Simulation summary

Task: estimate the r²SCAN result for cubic BaGeAs2O6(211) (Pa-3, cubic) (remark: perhaps lowered by a distortion).
Answer: surface energy 0.43 J/m²

Task: estimate the r²SCAN result for orthorhombic Hf2NbO2N3(110) (Cmcm, orthorhombic).
Answer: surface energy 1.05 J/m²